DFT results

amorphous SiO₂ with a surface OH density of 4.1 nm⁻², N atom (in C11H24N3Zr; bonded to 2 C and Zr; N-C 1.44 to 1.45 Å, N-Zr 2.04 Å) of reacted ZrCp(NMe2)3 (turned into C11H24N3Zr (with H from the slab, on O)), adsorbed at an areal density of 0.69/nm² by r2SCAN ΔSCF on r2SCAN+rVV10 geometries (remark: not checked against measurements; one small patch, and a learned potential made the glass; the surface is metastable, as it has a lower form; other products may be lower) → N 1s core-level shift relative to N bonded to 2 C and Zr in gas-phase ZrCp(NMe2)3 0.39 eV, initial-state part of the N 1s shift (relative to N bonded to 2 C and Zr in gaseous ZrCp(NMe2)3) 0.92 eV, final-state (screening) part of the N 1s shift (relative to N bonded to 2 C and Zr in gaseous ZrCp(NMe2)3) -0.53 eV
OH-terminated amorphous HfO₂ (6.7 OH nm⁻²), reaction O-H* + MoCl5 → O-MoCl4* + HCl at a full inhibitor layer of (dimethylamino)trimethylsilane (bound by SiMe3(NMe2) + H* → SiC3H9* + C2H7N; 2.5 per nm²), 10 Pa gas pressure, 1.19 nm² cell by transition-state theory on HSE06-D3(BJ)//r2SCAN+rVV10 (remark: not checked against measurements; a product has no bond to the surface, and might desorb; a surface atom is drawn up, over an unknown barrier; from a constrained structure, not a true saddle; one patch of a glass that a learned potential made; the separated products may be too high; with estimated vibrations) → log10(r_net / s⁻¹) per site at 250 °C, competing reactions neglected 2.1, log10(r_net / s⁻¹) per site at 400 °C, competing reactions neglected 1.2, log10(r_net / s⁻¹) per site at 550 °C, competing reactions neglected 0.6
InGaZnO4 [P2/m], Au on Ga's site, with its cations ordered, net spin 1 μB at charge +1 and 0 μB at charge 0 by HSE06 hybrid DFT (remark: such values missed their lab check) → E_rel (q = +1, from the q = 0 geometry) 0.82 eV, electron–phonon coupling strength (Huang–Rhys factor) in charge state +1, from the geometry of charge state 0 24, effective harmonic phonon energy of the q = +1 potential energy curve in the +1/0 configuration coordinate diagram 28 meV, E_rel (q = 0, from the q = +1 geometry) 0.89 eV, electron–phonon coupling strength (Huang–Rhys factor) in charge state 0, from the geometry of charge state +1 25, effective harmonic phonon energy of the q = 0 potential energy curve in the +1/0 configuration coordinate diagram 29 meV
clean Ru(0001), band of the umbrella of CH3 bonded to N (mixed with the antisymmetric deformation of CH3 bonded to N; 2 modes per cell) at the reacting site before the step NMe2* + H* → HNMe2 (earlier: HNMe2 dissociates at a bond to H), supercell cross-section 1.0 nm² by r2SCAN+rVV10 (remark: not checked against measurements) → IIR per cell (E ⊥ surface) 1.2 km/mol